DFT results

tetragonal BaGe$_3$Ir in I4mm, r2SCAN lattice parameters and atomic positions; r2SCAN+SOC + Boltzmann transport with a constant mean free path (remark: the same calculation in r2SCAN missed its lab check; the mean Hall coefficient's sign depends on the scattering that is assumed); Hall carrier concentration n$_H$ at 295 K (from the magnitude of the mean R$_H$): 20.6 ×10²² cm⁻³; Hall-effect mobility at 295 K per nm of carrier mean free path: 0.144 cm²/Vs
amorphous multicomponent oxide with In, Ga and Zn cations in a mole ratio of 3:1:1, O atom (bonded to 3 In and 1 Ga; 3.86 Å from the defect) at interstitial H (charge +1; as a hydroxyl; nearest metals In at 2.6 Å, Zn at 2.7 Å, In at 2.7 Å, Ga at 2.7 Å and In at 2.8 Å); LAK on r2SCAN geometries (remark: such values missed their lab check; a learned potential made the glass); ¹⁷O quadrupole coupling constant (C_Q): 3.00 MHz
Sc-doped wurtzite GaN with Sc on 16.7% of cation sites, (0001) film, biaxial strain ε = +1%, one quasi-random cation arrangement in a Ga$_{40}$Sc$_8$N$_{48}$ cell; r2SCAN+rVV10; effective coordination number (ECN) of Ga: 4.0; mean bond length at Ga sites: 1.960 angstrom; effective coordination number (ECN) of Sc: 4.0; mean bond length at Sc sites: 2.079 angstrom; effective coordination number (ECN) of N: 3.9; mean bond length at N sites: 1.975 angstrom
the gas-phase reaction TiCl(OH)3 → Ti(OH)3 + Cl; ωB97M-V//PBE0-D3(BJ); BDE at 298 K: 396.1 kJ mol⁻¹; ΔG (298 K, 1 bar): 356 kJ mol⁻¹; ΔG (500 K, 1 bar): 328 kJ mol⁻¹; ΔG (700 K, 1 bar): 301 kJ mol⁻¹